DFT results

evGW0@r²SCAN run on cation-ordered rock-salt lithium orthoniobate, Sr(Nb), on 1 of 4 sublattice sites finished: theoretical gap between filled and empty levels = 3.234 eV
GGA-PBEsol run on SrPtAuSn2 (P4/nmm) finished: energy of formation = -0.72 eV per atom
mBEEF run on HfZr2TaN4 (P3m1), V(Zr)[0] (site 1 of 2), 32-site supercell, all Δμ = 0 relative to the elemental phases (remark: doubtful: it includes the strain energy of another functional's geometry) finished: defect formation energy = 2.34 eV
PET-OMat-S (machine-learned potential) run on Pd5AuCu2 (I4/mmm), C(i)[0], 32-site supercell, all Δμ = 0 relative to the elemental phases finished: defect formation energy = 1.04 eV
GGA-PBEsol run on YPt2Ge (Pnma) finished: density of states within about 0.4 eV of the Fermi level = 0.368 states/eV per atom, shear modulus (Hill average) = 56.99 GPa, Young's modulus (Hill average) = 152.4 GPa, Poisson's ratio (Hill average) = 0.337, longitudinal speed of sound in a polycrystal = 4.245 km/s, transverse speed of sound in a polycrystal = 2.105 km/s
MS1 run on W3MoS2Te6 (Pmm2), Nb(W) (site 3 of 3), on 1 of 6 sublattice sites (remark: doubtful: it includes the strain energy of another functional's geometry) finished: substitution energy = -1.01 eV
HSE run on Nb2ZnAl3 (P63/mmc), Li substituting for Zn, 1 in 6 finished: substitution energy = -0.05 eV
HSE run on BaPd2InGe (P4/nmm), (100) facet, 6.7-Å-thick slab finished: theoretical band gap = 0.00 eV